First-principles data

KAl(SeO4)2 in P-3 was studied in r2SCAN + spin-orbit coupling, where its valence spin splitting equals 0.00 meV, its valence spin splitting coefficient α equals 0.00 eV Å, its conduction spin splitting equals 0.00 meV and its conduction spin splitting coefficient α equals 0.00 eV Å.
Within r2SCAN + spin-orbit coupling, C11H14N2OS in P-1 is found to have a valence spin splitting of 0.00 meV, a valence spin splitting coefficient α of 0.00 eV Å, a conduction spin splitting of 0.00 meV and a conduction spin splitting coefficient α of 0.00 eV Å.
Li2Mg[B6O7(OH)6]2·2H2O in P-1, no. 2 was studied in r2SCAN + spin-orbit coupling, where its valence spin splitting equals 0.00 meV, its valence spin splitting coefficient α equals 0.00 eV Å, its conduction spin splitting equals 0.00 meV and its conduction spin splitting coefficient α equals 0.00 eV Å.
Within r2SCAN + spin-orbit coupling, LaMgO6SrTa in Pc, no. 7 is found to have a valence spin splitting of 0.00 meV and a conduction spin splitting of 0.00 meV.
Within r2SCAN + spin-orbit coupling, LiSrScF6 in P-31c is found to have a valence spin splitting of 0.00 meV, a valence spin splitting coefficient α of 0.00 eV Å, a conduction spin splitting of 0.00 meV and a conduction spin splitting coefficient α of 0.00 eV Å.
Within r2SCAN + spin-orbit coupling, PbPt(SO4)2 in C2/m is found to have a valence spin splitting of 0.00 meV, a valence spin splitting coefficient α of 0.00 eV Å, a conduction spin splitting of 0.00 meV and a conduction spin splitting coefficient α of 0.00 eV Å.
the cesium tin sulfide Cs2SnS4 in C2/m, no. 12 was studied in r2SCAN + spin-orbit coupling, where its valence spin splitting equals 0.00 meV, its valence spin splitting coefficient α equals 0.00 eV Å, its conduction spin splitting equals 0.00 meV and its conduction spin splitting coefficient α equals 0.00 eV Å.
C14H14ClN3O in P-1, no. 2 was studied in r2SCAN + spin-orbit coupling, where its valence spin splitting equals 0.00 meV, its valence spin splitting coefficient α equals 0.00 eV Å, its conduction spin splitting equals 0.00 meV and its conduction spin splitting coefficient α equals 0.00 eV Å.
Within r2SCAN + spin-orbit coupling, ordered Sr0.5Ca0.5Te in P6_3/mmc, no. 194 is found to have a valence spin splitting of 0.00 meV, a valence spin splitting coefficient α of 0.00 eV Å, a conduction spin splitting of 0.00 meV and a conduction spin splitting coefficient α of 0.00 eV Å.
Se4Te3Y4 in C2/m, no. 12 was studied in r2SCAN + spin-orbit coupling, where its valence spin splitting equals 0.00 meV, its valence spin splitting coefficient α equals 0.00 eV Å, its conduction spin splitting equals 0.00 meV and its conduction spin splitting coefficient α equals 0.00 eV Å.
Within r2SCAN + spin-orbit coupling, the rubidium silver lutetium chloride Rb2AgLuCl6 in Fm-3m, no. 225 is found to have a valence spin splitting of 0.00 meV, a valence spin splitting coefficient α of 0.00 eV Å, a conduction spin splitting of 0.00 meV and a conduction spin splitting coefficient α of 0.00 eV Å.
the strontium gallium oxide Sr3Ga2O6 in I4/mmm, no. 139 was studied in r2SCAN + spin-orbit coupling, where its valence spin splitting equals 0.00 meV, its valence spin splitting coefficient α equals 0.00 eV Å, its conduction spin splitting equals 0.00 meV and its conduction spin splitting coefficient α equals 0.00 eV Å.
Ge2S6SnSr in C2/c, no. 15 was studied in r2SCAN + spin-orbit coupling, where its valence spin splitting equals 0.00 meV, its valence spin splitting coefficient α equals 0.00 eV Å, its conduction spin splitting equals 0.00 meV and its conduction spin splitting coefficient α equals 0.00 eV Å.
cubic CsPbCl3 in Pm-3m was studied in r2SCAN + spin-orbit coupling, where its valence spin splitting equals 0.00 meV, its valence spin splitting coefficient α equals 0.00 eV Å, its conduction split off energy equals 1.70 eV, its conduction spin splitting equals 0.00 meV and its conduction spin splitting coefficient α equals 0.00 eV Å.
At4NaSc in P2/m, no. 10 was studied in r2SCAN + spin-orbit coupling, where its valence spin splitting equals 0.00 meV, its valence spin splitting coefficient α equals 0.00 eV Å, its conduction spin splitting equals 0.00 meV and its conduction spin splitting coefficient α equals 0.00 eV Å.
Within r2SCAN + spin-orbit coupling, As2F14H2Hg in P-1, no. 2 is found to have a valence spin splitting of 0.00 meV, a valence spin splitting coefficient α of 0.00 eV Å, a conduction spin splitting of 0.00 meV and a conduction spin splitting coefficient α of 0.00 eV Å.
Within r2SCAN + spin-orbit coupling, the cesium cadmium chloride Cs3Cd2Cl7 in I4/mmm, no. 139 is found to have a valence spin splitting of 0.00 meV, a valence spin splitting coefficient α of 0.00 eV Å, a conduction spin splitting of 0.00 meV and a conduction spin splitting coefficient α of 0.00 eV Å.
Within r2SCAN + spin-orbit coupling, magnesium thiogallate in P-42m, no. 111 is found to have a valence spin splitting of 0.00 meV and a conduction spin splitting of 0.00 meV.
Within r2SCAN + spin-orbit coupling, CsIrS2 in R-3m is found to have a valence spin splitting of 0.00 meV, a valence spin splitting coefficient α of 0.00 eV Å, a conduction spin splitting of 0.00 meV and a conduction spin splitting coefficient α of 0.00 eV Å.
Within r2SCAN + spin-orbit coupling, the silver bromide AgBr5 in P2_1/m, no. 11 is found to have a valence spin splitting of 0.00 meV, a valence spin splitting coefficient α of 0.00 eV Å, a conduction spin splitting of 0.00 meV and a conduction spin splitting coefficient α of 0.00 eV Å.
Within r2SCAN + spin-orbit coupling, CaCeN2 in I41/amd is found to have a valence spin splitting of 0.00 meV, a valence spin splitting coefficient α of 0.00 eV Å, a conduction spin splitting of 0.00 meV and a conduction spin splitting coefficient α of 0.00 eV Å.
O5SiSrTi in C2/c, no. 15 was studied in r2SCAN + spin-orbit coupling, where its valence spin splitting equals 0.00 meV, its valence spin splitting coefficient α equals 0.00 eV Å, its conduction spin splitting equals 0.00 meV and its conduction spin splitting coefficient α equals 0.00 eV Å.
S2Sb2Se in C2/m, no. 12 was studied in r2SCAN + spin-orbit coupling, where its valence spin splitting equals 0.00 meV, its valence spin splitting coefficient α equals 0.00 eV Å, its conduction spin splitting equals 0.00 meV and its conduction spin splitting coefficient α equals 0.00 eV Å.
the potassium strontium rhodium chloride KSrRhCl6 in P-31c, no. 163 was studied in r2SCAN + spin-orbit coupling, where its valence spin splitting equals 0.00 meV, its valence spin splitting coefficient α equals 0.00 eV Å, its conduction spin splitting equals 0.00 meV and its conduction spin splitting coefficient α equals 0.00 eV Å.